Calculated properties

As_Si in NiSi(010) (Ni/Si-terminated, site depth 1.6 Å), b < a < c setting / rev-vdW-DF2 (remark: metastable, as a structure with a displaced host atom lies lower) / height of the arsenic atom over the uppermost atoms of the pristine surface: -1.57 angstrom / off-center displacement of As: 0.07 angstrom / d_min(As–Ni): 2.29 angstrom / d_min(As–Si): 2.70 angstrom / partial charge on As from Bader analysis: -0.03 e / max. host atom displacement: 0.11 angstrom
Si-terminated NbSi2(10-12) slab with As substituted at one Si site 0.4 Å below the surface / rev-vdW-DF2 / height of the arsenic atom over the uppermost atoms of the pristine surface: -0.21 angstrom / off-center displacement of As: 0.18 angstrom / d_min(As–Si): 2.57 angstrom / d_min(As–Nb): 2.71 angstrom / partial charge on As from Bader analysis: -0.64 e / max. host atom displacement: 0.06 angstrom
As substituting for one Al atom at a depth of 2.5 Å in Al/Sc-terminated Al3Sc(111) / rev-vdW-DF2 / height of the arsenic atom over the uppermost atoms of the pristine surface: -2.55 angstrom / off-center displacement of As: 0.06 angstrom / d_min(As–Sc): 2.71 angstrom / d_min(As–Al): 2.90 angstrom / partial charge on As from Bader analysis: -1.38 e / max. host atom displacement: 0.19 angstrom
single As dopant replacing a host atom 4.2 Å under the Ru(0001) surface / rev-vdW-DF2 / height of the arsenic atom over the uppermost atoms of the pristine surface: -4.21 angstrom / off-center displacement of As: 0.02 angstrom / d_min(As–Ru): 2.67 angstrom / partial charge on As from Bader analysis: -0.08 e / max. host atom displacement: 0.05 angstrom
Si-terminated NiSi2(111) slab with As substituted at one Si site 4.6 Å below the surface / rev-vdW-DF2 / height of the arsenic atom over the uppermost atoms of the pristine surface: -4.59 angstrom / off-center displacement of As: 0.03 angstrom / d_min(As–Ni): 2.42 angstrom / d_min(As–Si): 2.76 angstrom / partial charge on As from Bader analysis: -0.09 e / max. host atom displacement: 0.08 angstrom
As_Ni in NiAl(110) (Al/Ni-terminated, site depth 4.2 Å) / rev-vdW-DF2 / height of the arsenic atom over the uppermost atoms of the pristine surface: -4.00 angstrom / off-center displacement of As: 0.15 angstrom / d_min(As–Al): 2.59 angstrom / d_min(As–Ni): 2.75 angstrom / partial charge on As from Bader analysis: -1.48 e / max. host atom displacement: 0.26 angstrom
As in place of one Si atom 1.5 Å below the Si-terminated CoSi2(111) surface / rev-vdW-DF2 / height of the arsenic atom over the uppermost atoms of the pristine surface: -1.44 angstrom / off-center displacement of As: 0.02 angstrom / d_min(As–Co): 2.33 angstrom / d_min(As–Si): 2.71 angstrom / partial charge on As from Bader analysis: -0.13 e / max. host atom displacement: 0.10 angstrom
As in place of one Si atom 4.2 Å below the Si-terminated TaSi2(10-12) surface / rev-vdW-DF2 / height of the arsenic atom over the uppermost atoms of the pristine surface: -4.15 angstrom / off-center displacement of As: 0.01 angstrom / d_min(As–Ta): 2.59 angstrom / d_min(As–Si): 2.64 angstrom / partial charge on As from Bader analysis: -0.73 e / max. host atom displacement: 0.09 angstrom
As substituting for one Al atom at a depth of 4.1 Å in Al/Co-terminated CoAl(110) / rev-vdW-DF2 / height of the arsenic atom over the uppermost atoms of the pristine surface: -4.12 angstrom / off-center displacement of As: 0.00 angstrom / d_min(As–Co): 2.37 angstrom / d_min(As–Al): 2.89 angstrom / partial charge on As from Bader analysis: -0.29 e / max. host atom displacement: 0.07 angstrom
one As atom filling a single Mo vacancy 5.0 Å beneath the Si-terminated (112) facet of tetragonal-phase MoSi2 / rev-vdW-DF2 / height of the arsenic atom over the uppermost atoms of the pristine surface: -4.67 angstrom / off-center displacement of As: 0.39 angstrom / d_min(As–Si): 2.57 angstrom / d_min(As–Mo): 2.90 angstrom / partial charge on As from Bader analysis: -0.30 e / max. host atom displacement: 0.38 angstrom
substitutional As at a top-layer Sc site of the Sc-terminated ScSi(010) surface, axes c < a < b, As relaxes off the site / rev-vdW-DF2 (remark: metastable, as the impurity lies over 1 eV lower away from the site) / height of the arsenic atom over the uppermost atoms of the pristine surface: 0.90 angstrom / off-center displacement of As: 1.65 angstrom / d_min(As–Si): 2.45 angstrom / d_min(As–Sc): 2.63 angstrom / partial charge on As from Bader analysis: -0.70 e / max. host atom displacement: 0.21 angstrom
As in place of one Ti atom 4.2 Å below the TiN(100) surface / rev-vdW-DF2 / height of the arsenic atom over the uppermost atoms of the pristine surface: -4.33 angstrom / off-center displacement of As: 0.08 angstrom / d_min(As–N): 2.03 angstrom / partial charge on As from Bader analysis: 1.51 e / max. host atom displacement: 0.08 angstrom